Calculated properties

DLPNO-CCSD(T)/CBS//B3LYP-D4 plus ωB97M-V/SMD solvation run on Ge-N scission by HF at an oxidized Ge nitride surface (aqueous, cluster model GeF3-NH2), 3 further explicit waters, etchant at 1 mol/L, associative path (remark: this method missed its lab check; no saddle was found, so a constrained structure stands in for it) finished: free energy of TS1 with respect to the isolated reactants at 25 °C (Ge–F formation with 2 H transfers) = 33.5 kJ/mol
r2SCAN-D4/SMD//B3LYP-D4 run on the aqueous cleavage of the Ti-N bond of Ti(OOH)(OH)2-NHTi(OH)3 (a cluster model of titanium nitride in peroxide) by H2O2 (keeping its O-O bond), 3 further explicit waters, etchant at 1 mol/L, a path on which the metal first binds the new group (remark: this method missed its lab check; includes the metal's uptake of water; the metal may hold too few waters; forms with a further bridge, which can be much lower, were left out) finished: Gibbs free energy of the first transition state (Ti-O bond formation) relative to the separated reactants at 25 °C = 25.1 kJ/mol, relative Gibbs energy of intermediate 1 (bond intact, new group other than H2O on the metal center, 25 °C, separated reactants = 0) = -2.5 kJ/mol, free energy of intermediate 2, with the bond unbroken and a new non-aqua ligand on the metal centre, relative to the isolated reactants at 25 °C = -39.6 kJ/mol, TS3 free energy referenced to the free reactants (H transfer, 25 °C) = -39.4 kJ/mol, Gibbs free energy of the third intermediate (bond intact, new non-water ligand on the metal) relative to the separated reactants at 25 °C = -64.1 kJ/mol
ωB97M-V/C-PCM//B3LYP-D4 run on the aqueous cleavage of the Ge-O bond of GeH(SiH3)2-OH (a cluster model of SiGe) by HF2⁻, 3 further explicit waters, etchant at 1 mol/L, associative path (remark: this method missed its lab check; no saddle was found, so a constrained structure stands in for it) finished: Gibbs free energy of the first transition state (Ge-F bond formation) relative to the separated reactants at 25 °C = 52.2 kJ/mol, G(TS3, Ge-O breaking) − ΣG(isolated reactants) at 25 °C = 33.4 kJ/mol
LC-ωPBE-D3(BJ)/SMD//B3LYP-D4 run on HCl-induced cleavage of the In-O bond in the In(OH)2(H2O)-OSn(OH)3 cluster model of an In, Ga, Zn or Sn oxide (e.g. IGZO or ITO), in aqueous solution, 3 further explicit waters, etchant at 1 mol/L, its parts already together, a path on which the metal first binds the new group (remark: this method missed its lab check; includes the metal's uptake of water; the metal may hold too few waters; forms with a further bridge, which can be much lower, were left out) finished: Gibbs free energy of the first transition state (In-Cl bond formation) relative to the separated reactants at 25 °C = -99.5 kJ/mol, ΔG‡(TS2) with respect to the separated reactants for In–O bond scission at 25 °C = -109.6 kJ/mol, G(product complex) − G(separated reactants) at 25 °C = -121.9 kJ/mol
ωB97M-V/SMD//B3LYP-D4 run on aqueous-phase HF plus H3O⁺ step cleaving the Ge-Ge bond of GeH(GeH3)2-GeH3 (cluster representation of germanium), 3 further explicit waters, etchant at 1 mol/L, its parts already together, dissociative path (remark: this method missed its lab check) finished: Gibbs energy of the first transition state relative to the separated reactants (Ge-Ge breaks and 2 H transfers, 25 °C) = 173.4 kJ/mol, relative Gibbs free energy of the intermediate at 25 °C (bond broken and not replaced, separated reactants = 0) = 120.7 kJ/mol, G(product complex) − G(separated reactants) at 25 °C = 29.6 kJ/mol
PBE0-D3(BJ)/SMD//B3LYP-D4 run on Si–O bond rupture on acid hydrolysis of Si(OH)3-OH with H3O⁺ in aqueous medium, 1 further explicit water, etchant at 1 mol/L, associative path (remark: this method missed its lab check; in ωB97M-V/SMD it lies below a neighboring minimum, so is no barrier from that side; with so few waters the separated reactants lie too high, so the etchant seems too reactive) finished: first transition-state free energy with respect to infinitely separated reactants (silicon–oxygen bond formation and hydrogen transfer, 25 °C) = 59.8 kJ/mol, G_rel of transition state 2 (H transfer and Si–O bond rupture, 25 °C, zero at the isolated reactants) = 59.6 kJ/mol
LC-ωPBE-D3(BJ)/SMD//B3LYP-D4 run on aqueous oxidation of the Si-Si bond of SiH-Si at a corner of a ten-atom cage cut from silicon and capped with H, as on a (111) face (a cluster model of silicon) by peracetic acid with HF, 3 further explicit waters, etchant at 1 mol/L, its parts already together, multistep oxidation (remark: this method missed its lab check; in ωB97M-V/SMD it lies below a neighboring minimum, so is no barrier from that side) finished: first transition-state free energy with respect to infinitely separated reactants (silicon–oxygen bond formation and hydrogen transfer, 25 °C) = 112.5 kJ/mol
PBE0-D3(BJ)/SMD//B3LYP-D4 run on reaction in which water breaks the Si-F bond of aqueous Si(OH)3-F, 1 further explicit water, in pure water, associative path (remark: this method missed its lab check; in ωB97M-V/SMD it lies below a neighboring minimum, so is no barrier from that side) finished: Gibbs free energy of the first transition state (Si-O bond formation) relative to the separated reactants at 25 °C = 36.9 kJ/mol
LC-ωPBE-D3(BJ)/SMD//B3LYP-D4 run on Ge–O bond-breaking reaction in aqueous OH⁻ etching of SiGe oxide, modeled by the Ge(OH)2F-OSiH3 cluster, 3 further explicit waters, etchant at 1 mol/L, associative path (remark: this method missed its lab check; no saddle was found, so a constrained structure stands in for it; in ωB97M-V/SMD it lies below a neighboring minimum, so is no barrier from that side) finished: Gibbs free energy of the first transition state (Ge-O bond formation) relative to the separated reactants at 25 °C = 1.4 kJ/mol
DLPNO-CCSD(T)/CBS//B3LYP-D4 plus ωB97M-V/SMD solvation run on oxidative attack of HO2⁻ on the Si–Si bond of the SiH(SiH3)2–SiH3 cluster model of Si in water, no further explicit waters, etchant at 1 mol/L, multistep oxidation (remark: this method missed its lab check; no saddle was found, so a constrained structure stands in for it; in ωB97M-V/SMD it lies below a neighboring minimum, so is no barrier from that side; with so few waters the separated reactants lie too high, so the etchant seems too reactive) finished: Gibbs free energy of the first transition state (Si-O bond formation) relative to the separated reactants at 25 °C = 25.5 kJ/mol
r2SCAN-D4/SMD//B3LYP-D4 run on aqueous HCl etching of the Ge-O bond in a Ge(GeH3)3-OGeH3 cluster modelling native germanium oxide, 3 further explicit waters, etchant at 1 mol/L, its parts already together, associative path (remark: this method missed its lab check; no saddle was found, so a constrained structure stands in for it) finished: Gibbs free energy of the first transition state (Ge-Cl bond formation) relative to the separated reactants at 25 °C = 39.6 kJ/mol, ΔG‡(TS2) with respect to the separated reactants for Ge–O bond scission at 25 °C = 4.2 kJ/mol
LC-ωPBE-D3(BJ)/SMD//B3LYP-D4 run on wet chemical oxidation of the Ga-P bond in GaP (cluster model GaCl2(H2O)-PH2) by aqueous H2O2, 3 further explicit waters, etchant at 1 mol/L, multistep oxidation (remark: this method missed its lab check; includes the metal's uptake of water; the metal may hold too few waters) finished: Gibbs free energy of the first transition state (H transfer) relative to the separated reactants at 25 °C = 50.6 kJ/mol, ΔG(INT1) relative to the separated reactants, bond intact and no new ligand but water on the metal, 25 °C = 11.8 kJ/mol, ΔG‡ of TS2 measured from the separated reactants at 25 °C (Ga–O formation with 3 H transfers) = 55.1 kJ/mol, free energy of intermediate 2, with the bond unbroken and a new non-aqua ligand on the metal centre, relative to the isolated reactants at 25 °C = 12.2 kJ/mol, ΔG of TS3 relative to separated reactants (P–O formation, Ga–P and O–O scission, H transfer, 25 °C) = 115.2 kJ/mol
PBE0-D3(BJ)/SMD//B3LYP-D4 run on the aqueous cleavage of the Ge-Si bond of GeH2(SiH3)-SiH3 (a cluster model of SiGe) by water, 4 further explicit waters, in pure water, direct path with no adduct (remark: this method missed its lab check; a structure keeps a stray imaginary mode) finished: Gibbs energy of the first transition state relative to the separated reactants (2 Ge-O bonds form and Ge-Si breaks, 25 °C) = 198.0 kJ/mol
PBE0-D3(BJ)/SMD//B3LYP-D4 run on Si–N bond scission in SiF3-N(CH3)SiH3, a molecular model of SiCN, via acidic hydrolysis with H3O⁺ in water, 3 further explicit waters, etchant at 1 mol/L, associative path (remark: this method missed its lab check; no saddle was found, so a constrained structure stands in for it) finished: Gibbs free energy of the first transition state (Si-O bond formation) relative to the separated reactants at 25 °C = 60.2 kJ/mol, fourth transition-state free energy with respect to infinitely separated reactants (silicon–nitrogen bond cleavage, 25 °C) = 23.5 kJ/mol
ωB97M-V/SMD//B3LYP-D4 run on F⁻-induced Ge–N scission under aqueous conditions in the GeF3-NH2 cluster model of an oxidized germanium nitride surface, 3 further explicit waters, etchant at 1 mol/L, associative path (remark: this method missed its lab check; no saddle was found, so a constrained structure stands in for it) finished: Gibbs free energy of the first transition state (Ge-O bond formation) relative to the separated reactants at 25 °C = 28.1 kJ/mol
r2SCAN-D4/SMD//B3LYP-D4 run on the aqueous cleavage of the Si-O bond of Si(OH)3-OH by water, 4 further explicit waters, in pure water, associative path (remark: this method missed its lab check; in ωB97M-V/SMD it lies below a neighboring minimum, so is no barrier from that side) finished: first transition-state free energy with respect to infinitely separated reactants (silicon–oxygen bond formation and hydrogen transfer, 25 °C) = 65.0 kJ/mol, Gibbs free energy of TS2 (2 H transfers) relative to the separated reactants at 25 °C = 70.2 kJ/mol
PBE0-D3(BJ)/SMD//B3LYP-D4 run on F⁻-induced cleavage of the Si-C bond of SiF3-CH2OH in water (cluster model of an as-deposited or plasma-treated low-k film), 3 further explicit waters, etchant at 1 mol/L, associative path (remark: this method missed its lab check; no saddle was found, so a constrained structure stands in for it) finished: Gibbs free energy of the first transition state (Si-F bond formation) relative to the separated reactants at 25 °C = 26.0 kJ/mol
PBE0-D3(BJ)/SMD//B3LYP-D4 run on aqueous cleavage of the Si-C bond of SiF3-CH2SiH3 (a cluster model of SiC or SiCO) by OH⁻ with N(CH3)4⁺, 3 further explicit waters, etchant at 1 mol/L, its parts already together, associative path (remark: this method missed its lab check; no saddle was found, so a constrained structure stands in for it) finished: first transition-state free energy with respect to infinitely separated reactants (silicon–oxygen bond formation and hydrogen transfer, 25 °C) = 33.7 kJ/mol
r2SCAN-D4/SMD//B3LYP-D4 run on the aqueous oxidation of the Si-Si bond of Si(SiH3)(OH)2-SiH3 (a cluster model of silicon) by H2O2, 4 further explicit waters, etchant at 1 mol/L, multistep oxidation (remark: this method missed its lab check; in ωB97M-V/SMD it lies below a neighboring minimum, so is no barrier from that side) finished: first transition-state free energy with respect to infinitely separated reactants (silicon–oxygen bond formation and hydrogen transfer, 25 °C) = 52.2 kJ/mol
ωB97M-V/SMD//B3LYP-D4 run on aqueous Y(OH)F(H2O)-OY(OH)2(H2O) + HF reaction (Y–O cleavage, Y2O3 cluster model), 3 further explicit waters, etchant at 1 mol/L, a path on which the metal first binds the new group (remark: this method missed its lab check; includes the metal's uptake of water; the metal may hold too few waters; forms with a further bridge, which can be much lower, were left out) finished: Gibbs free energy of the first transition state (Y-F bond formation) relative to the separated reactants at 25 °C = -91.7 kJ/mol, ΔG of the intermediate vs. separated reactants (bond intact, new ligand other than H2O on the metal, 25 °C) = -135.7 kJ/mol, ΔG‡(TS2) with respect to the separated reactants for Y–O bond scission at 25 °C = -99.1 kJ/mol, G(product complex) − G(separated reactants) at 25 °C = -104.2 kJ/mol
LC-ωPBE-D3(BJ)/SMD//B3LYP-D4 run on aqueous Sn-O scission with F⁻ as the etching species (Sn(OH)F2-OSn(OH)3 cluster for SnO2), 3 further explicit waters, etchant at 1 mol/L, a path on which the metal first binds the new group (remark: this method missed its lab check; the vibrations don't confirm a saddle; includes the metal's uptake of water; the metal may hold too few waters; forms with a further bridge, which can be much lower, were left out) finished: first transition-state free energy with respect to infinitely separated reactants (tin–fluorine bond formation and hydrogen transfer, 25 °C) = -95.0 kJ/mol
PBE0-D3(BJ)/SMD//B3LYP-D4 run on Si-Cl bond cleavage in Si(SiH3)3-Cl (cluster model of halogen-etched Si) by aqueous HF2⁻, 4 further explicit waters, etchant at 1 mol/L, associative path (remark: this method missed its lab check; no saddle was found, so a constrained structure stands in for it) finished: Gibbs free energy of the first transition state (Si-F bond formation) relative to the separated reactants at 25 °C = 29.9 kJ/mol, ΔG‡(TS2) with respect to the separated reactants for Si–Cl bond scission at 25 °C = -6.3 kJ/mol
LC-ωPBE-D3(BJ)/SMD//B3LYP-D4 run on W–O bond cleavage in WO2(OH)-OWO2OH (a cluster model of WO3) by HF2⁻ in aqueous solution, 1 further explicit water, etchant at 1 mol/L, a path on which the metal first binds the new group (remark: this method missed its lab check; the vibrations don't confirm a saddle; includes the metal's uptake of water; the metal may hold too few waters; with so few waters the separated reactants lie too high, so the etchant seems too reactive; forms with a further bridge, which can be much lower, were left out) finished: first transition-state free energy with respect to infinitely separated reactants (tungsten–fluorine bond formation and hydrogen transfer, 25 °C) = -0.7 kJ/mol
ωB97M-V/C-PCM//B3LYP-D4 run on Si-H bond of Si(OSiH3)3-H, a model cluster for native silicon oxide, oxidized by aqueous H2SO5, 3 further explicit waters, etchant at 1 mol/L, its parts already together, multistep oxidation (remark: this method missed its lab check; a structure keeps a stray imaginary mode) finished: free energy of TS1 with respect to the isolated reactants at 25 °C (Si–O formation with 2 H transfers) = 92.6 kJ/mol